First-principles data

PBEsol predicts that the band of the scissor of NH2 bonded to Hf and Si (one mode per cell) at the reacting site after the step N-H* + HfCl4 → N-HfCl3* + HCl on fully passivated Si(100)-2×1 with one NH₂ on each dimer atom along one side of the row and one H on each along the other (1.2 nm² cell) (remark: the product may have lower forms) has a harmonic normal-mode frequency of 1463 cm-1.
rev-vdW-DF2 predicts that the band of the Si-O stretch of O bonded to Hf and Si (mixed with the Hf-O stretch of O bonded to Hf and Si; one mode per cell) at the reacting site after the step Hf-O-H* + ZrCl4 → Hf-O-ZrCl3* + HCl (earlier: HfCl4 binds at O-H and loses Cl as HCl, then H2O replaces the grafted group's Cl with OH, releasing HCl (three times)) on OH-terminated α-cristobalite SiO₂(101) with 4.9 single Si-OH groups per nm² (1.6 nm² cell) (remark: such values missed their lab check in r2SCAN+rVV10; the product may have lower forms) has a harmonic normal-mode frequency of 998 cm-1.